First-principles data

Mo2SSe3 (space group Pmn21), -2.4% biaxial strain in the (001) plane by r2SCAN+D3(BJ) => longest S–neighbour distance in the first coordination sphere 2.390 Å, ε⊥ (normal to the (001) plane) 1.125 %
Mo2NbS8W (space group #25) by PBE+D3(BJ) => longest S–neighbour distance in the first coordination sphere 2.444 Å
ordered ZnS0.25Se0.375Te0.375 (space group #6), -4.5% equibiaxial strain in (001) by GGA-PBE => longest S–neighbour distance in the first coordination sphere 2.397 Å, ε⊥ (normal to the (001) plane) 2.651 %
MnNi2S6Sn (space group #8), +3% equibiaxial strain in (001) by rev-vdW-DF2 => longest S–neighbour distance in the first coordination sphere 2.617 Å, ε⊥ (normal to the (001) plane) -2.071 %
ordered AgMg0.5Hg0.5AsS3 (space group #1), under uniaxial strain of +1.5% in the [100] direction by r²SCAN => longest S–neighbour distance in the first coordination sphere 2.893 Å, strain averaged over the two transverse directions -0.473 %
ordered Mo0.75W0.25S2 (space group #44), +1% equibiaxial strain in (010) by r2SCAN+D3(BJ) => longest S–neighbour distance in the first coordination sphere 2.417 Å, ε⊥ (normal to the (010) plane) -0.359 %
NbS3Se5W3 (space group #8), under uniaxial strain of -1.5% in the [001] direction by PBE+D3(BJ) => longest S–neighbour distance in the first coordination sphere 2.439 Å, strain averaged over the two transverse directions 0.289 %
Mo4S5Se3 (space group Pm), -1.6% biaxial strain in the (001) plane by PBE+D3(BJ) => longest S–neighbour distance in the first coordination sphere 2.396 Å, ε⊥ (normal to the (001) plane) 0.611 %